Computed values

r2SCAN+rVV10 predicts that a Cl-for-F substitution in TiMnF6 (Fm-3m, #225) (1 out of 24) has a calculated widest gap near the Fermi level of 1.513 eV and a calculated gap between filled and empty levels of 1.513 eV.
r2SCAN+D4 predicts that a S-for-I substitution (2-fold site) in PoI4 (P-1, #2) (1 out of 24) has a calculated widest gap near the Fermi level of 0.945 eV and a calculated gap between filled and empty levels of 0.714 eV.
r2SCAN meta-GGA gives Pb substituting for Sn in Be2Sn2PAs3 (C2) (25% Pb) a calculated widest gap near the Fermi level of 0.369 eV and a calculated gap between filled and empty levels of 0.369 eV.
HSE06 hybrid DFT gives neutral Zn on the Ni site (site 1 of 2) in ZnNi4O5 (C2/m, #12) (periodic cell with 30 atoms) (remark: not the ground state) a calculated widest gap near the Fermi level of 3.290 eV, a calculated gap between filled and empty levels of 3.290 eV, a net spin moment of the cell of 22 μB and a largest spin moment on one atom of 1.735 μB.
HSE06 hybrid DFT gives the neutral Ta vacancy in AlRuVTa (F-43m, #216) (periodic cell with 32 atoms) (remark: doubtful: the moment doesn't fit the electron count, so bands are partly filled on this k-mesh) a calculated widest gap near the Fermi level of 0.235 eV, a calculated gap between filled and empty levels of 0.000 eV, a net spin moment of the cell of 20.25 μB and a largest spin moment on one atom of 2.388 μB.
evGW0@r2SCAN predicts that a Sn-for-Al substitution in K2H2AlOF5 (Cmcm, #63) (1 out of 4) has a calculated widest gap near the Fermi level of 4.605 eV and a calculated gap between filled and empty levels of 4.090 eV.
DFT (PBEsol) predicts that a Te-for-S substitution (site 1 of 8) in ordered Cd0.75Zn0.25S (Pm, #6) (6.25% Te doping) has a calculated widest gap near the Fermi level of 0.887 eV and a calculated gap between filled and empty levels of 0.887 eV.
optB88-vdW predicts that AlGaMgO4 (C2/m, #12) has a calculated widest gap near the Fermi level of 3.843 eV and a calculated gap between filled and empty levels of 3.843 eV.
HSE06 hybrid DFT gives a Si-for-C substitution in LiCO2 (P21/c, #14) (25% Si doping) a calculated widest gap near the Fermi level of 4.864 eV and a calculated gap between filled and empty levels of 4.864 eV.
HSEsol gives Pb3SnSSe3 (Amm2) a calculated widest gap near the Fermi level of 0.340 eV and a calculated gap between filled and empty levels of 0.340 eV.
HISS gives Cs substituting for Ba in Ba2LaTaO6 (C2/m) (1 in 8) a calculated widest gap near the Fermi level of 5.282 eV, a calculated gap between filled and empty levels of 0.000 eV, a net spin moment of the cell of 1 μB and a largest spin moment on one atom of 0.229 μB.
HSE06 hybrid DFT gives Ca5H5BrCl9 (P1, #1) (near pair) a calculated widest gap near the Fermi level of 6.963 eV and a calculated gap between filled and empty levels of 6.963 eV.
DFT (PBEsol) predicts that a Ca-for-Ba substitution in Ba3GeO5 (P-43m, #215) (1 out of 12) has a calculated widest gap near the Fermi level of 2.214 eV and a calculated gap between filled and empty levels of 2.214 eV.
HSE06 hybrid DFT gives an isolated sheet of Zr6PS9Te2 (near pair) a calculated widest gap near the Fermi level of 1.408 eV and a calculated gap between filled and empty levels of 1.408 eV.
HSE06 hybrid DFT gives As substituting for Se (site 1 of 3) in Hg4Zn2Se3Te3 (Pm) (1 in 6) a calculated widest gap near the Fermi level of 0.322 eV and a calculated gap between filled and empty levels of 0.000 eV.
r2SCAN meta-GGA gives ordered MgHf0.5Zr0.5N2 (P2/m, #10) a calculated widest gap near the Fermi level of 1.499 eV and a calculated gap between filled and empty levels of 1.499 eV.
HSE06 hybrid DFT predicts that CuGa7Te9 (P1, #1) (dopants on mutually distant sites) has a calculated widest gap near the Fermi level of 1.187 eV and a calculated gap between filled and empty levels of 1.187 eV.
HSE06 hybrid DFT predicts that In4PAs2Sb (P-4m2) has a calculated widest gap near the Fermi level of 0.351 eV and a calculated gap between filled and empty levels of 0.351 eV.
HSE06+D3(BJ) gives a Br-for-Te substitution in SbTeI (C2/m, #12) (1 out of 12) a calculated widest gap near the Fermi level of 1.030 eV and a calculated gap between filled and empty levels of 0.000 eV. In the lab, undoped SbTeI (phase not stated) shows an optical gap of 1.25 eV (along c, light polarised E parallel to c).
HSE06 hybrid DFT gives Sn3Si13 (R3m) a calculated widest gap near the Fermi level of 0.494 eV and a calculated gap between filled and empty levels of 0.494 eV.
optB86b-vdW gives Mg3BN3 (P63/mmc, #194) a calculated widest gap near the Fermi level of 1.395 eV and a calculated gap between filled and empty levels of 1.395 eV.
DFT (PBEsol) gives As substituting for Se in ScAgSe2 (P-421m) (1 in 16) a calculated widest gap near the Fermi level of 0.464 eV and a calculated gap between filled and empty levels of 0.000 eV.
HSE06 hybrid DFT gives Al substituting for Ge in TiGeO4 (Cmmm) (1 in 4) a calculated widest gap near the Fermi level of 2.800 eV and a calculated gap between filled and empty levels of 0.000 eV.
r2SCAN meta-GGA gives the neutral Sc vacancy (site 2 of 2) in Sc7YN8 (Fm-3m, #225) (periodic cell with 32 atoms) a calculated widest gap near the Fermi level of 0.588 eV and a calculated gap between filled and empty levels of 0.000 eV.